| crystal | symmetry | system | measured | functional | result |
|---|---|---|---|---|---|
| TiGeO4 | I-4 | - | - | G0W0+BSE | Eb (lowest direct exciton) 2.293 eV; lowest bright exciton energy 5.875 eV; lowest photon energy hν with α ≥ 10 μm⁻¹ 5.714 eV; reflectance R at λ = 589 nm 5.953 %; refractive index n (λ = 589 nm) 1.645 |
| krypton (Kr) | Fm-3m | - | Kr (solid, Fm-3m): exciton binding energy 1.5 eV (Frenkel exciton, gap minus lowest exciton energy), refractive index 1.346 (at 546.1 nm, solid at the triple point) | HSE06+BSE | Eb (lowest direct exciton) 2.047 eV; lowest bright exciton energy 6.600 eV; lowest photon energy hν with α ≥ 10 μm⁻¹ 6.369 eV; reflectance R at λ = 589 nm 3.656 %; refractive index n (λ = 589 nm) 1.473 |
| carbon bisulfide (CS2) | P42/mnm | - | - | HSE06+BSE | Eb (lowest direct exciton) 2.871 eV; lowest bright exciton energy 3.224 eV |
| RbTaP2O8 | C2/m | +1.5% uniaxial strain along [001] | - | HSE06+BSE | Eb (lowest direct exciton) 1.333 eV; lowest bright exciton energy 4.158 eV; refractive index n at 589 nm with electron-hole interaction 1.797 |
| InAlCl6 | C2 | +1.5% uniaxial deformation along [100] | - | HSE06+BSE | Eb (lowest direct exciton) 1.289 eV; lowest bright exciton energy 4.253 eV; lowest photon energy hν with α ≥ 10 μm⁻¹ 4.199 eV; reflectance R at λ = 589 nm 10.07 %; refractive index n (λ = 589 nm) 1.930 |
| LiBiO2 | P63/mmc | - | - | HSE06+BSE | Eb (lowest direct exciton) 0.526 eV; lowest bright exciton energy 2.748 eV; lowest photon energy hν with α ≥ 10 μm⁻¹ 2.759 eV; reflectance R at λ = 589 nm 19.79 %; refractive index n (λ = 589 nm) 2.603 |
| Ca2TeSO8 | P-4m2 | - | - | HSE06+BSE | Eb (lowest direct exciton) 3.429 eV; lowest bright exciton energy 2.915 eV |
| RbFeO6I | P312 | at p = 5 GPa | - | HSE06+BSE | Eb (lowest direct exciton) 2.250 eV; lowest bright exciton energy 2.417 eV |
| tribarium tungstate (Ba3WO6) | Fm-3m | at p = 10 GPa | - | HSE06+BSE | Eb (lowest direct exciton) 0.710 eV; lowest bright exciton energy 3.511 eV; refractive index n at 589 nm with electron-hole interaction 2.160 |
| C6H5N3OS | P21 | at p = 6 GPa | - | HSE06+BSE | Eb (lowest direct exciton) 1.732 eV; lowest bright exciton energy 2.554 eV |
| potassium orthomolybdate (K2MoO4) | Fd-3m | cell parameters taken from Ag2MoO4 | - | HSE06+BSE | Eb (lowest direct exciton) 3.020 eV; lowest bright exciton energy 3.680 eV; refractive index n at 589 nm with electron-hole interaction 1.790 |
| ScNbO4 | I41/a | - | - | G0W0+BSE | Eb (lowest direct exciton) 0.837 eV; lowest bright exciton energy 4.884 eV; refractive index n at 589 nm with electron-hole interaction 2.284 |